First-principles data

Crystal & Symmetry & Case & Functional & Remark & Result \\
\hline
Ge2As2O5 & P-3m1 & - & rev-vdW-DF2 & doubtful & DOS within ~0.2 eV of E_F 0.056 states/eV per atom \\
Fe2PtPdNi4 & Pmmm & - & r2SCAN meta-GGA & - & DOS within ~0.2 eV of E_F 0.599 states/eV per atom; near-E_F spin polarization -57.16 %; maximum atom-resolved spin moment 3.282 μB \\
In4NPAs2 & R3m & -4.5% [0001] uniaxial strain & DFT-LDA & - & DOS within ~0.2 eV of E_F 0.077 states/eV per atom; E(ε) − E(0) 16.41 meV atom⁻¹; uniaxial stress (tension positive) -4.824 GPa \\
VHI & P6_3/mmc & - & GGA-PBE & - & DOS within ~0.2 eV of E_F 1.242 states/eV per atom; near-E_F spin polarization 100 %; maximum atom-resolved spin moment 2.466 μB \\
HfVSi4 & Amm2 & at 5 GPa & GGA-PBEsol & - & DOS within ~0.2 eV of E_F 0.581 states/eV per atom \\
B2 AlIr & Pm-3m & - & r2SCAN meta-GGA & doubtful & DOS within ~0.2 eV of E_F 0.233 states/eV per atom \\
Cr3Ge & Pm-3m & -1.5% biaxial strain in the (111) plane & GGA-PBEsol & doubtful: the average over energy may be far from the value at the Fermi level itself, and can even change the other way & DOS within ~0.2 eV of E_F 1.399 states/eV per atom \\
Hf2V2Si3Ge & Pm & +2.4% (001) biaxial strain, out-of-plane dimension fixed & r2SCAN meta-GGA & - & DOS within ~0.2 eV of E_F 0.547 states/eV per atom; mean in-plane stress (negative in compression) 8.142 GPa \\
TaW2Mo2 & C2/m & - & DFT-LDA & - & DOS within ~0.2 eV of E_F 0.449 states/eV per atom \\
PtIrSi & F-43m & - & GGA-PBEsol & - & DOS within ~0.2 eV of E_F 0.290 states/eV per atom; mean carrier speed at the Fermi energy 10.63 10⁵ m/s; G_VRH 97.97 GPa; E_VRH 261.1 GPa; elastic modulus C11 484.8 GPa; elastic modulus C12 147.2 GPa \\
SbB2N3 & Fmm2 & - & rev-vdW-DF2 & doubtful & DOS within ~0.2 eV of E_F 0.157 states/eV per atom \\
TaCo3 & Pm-3m & in the unit cell of TaRu3 & DFT-LDA & - & DOS within ~0.2 eV of E_F 1.172 states/eV per atom; mean carrier speed at the Fermi energy 1.935 10⁵ m/s; near-E_F spin polarization -59.78 %; maximum atom-resolved spin moment 0.676 μB \\
rock-salt AgF & Fm-3m & - & r2SCAN+D4 & doubtful & DOS within ~0.2 eV of E_F 0.089 states/eV per atom \\
Hf4ZrN5 & R-3m & - & DFT-LDA & - & DOS within ~0.2 eV of E_F 0.328 states/eV per atom \\
Mo3Ni3Ge2Si & P-6 & - & GGA-PBE & - & DOS within ~0.2 eV of E_F 0.837 states/eV per atom \\
PtPdGe2 & Pmc2_1 & - & revTPSS & - & DOS within ~0.2 eV of E_F 0.260 states/eV per atom \\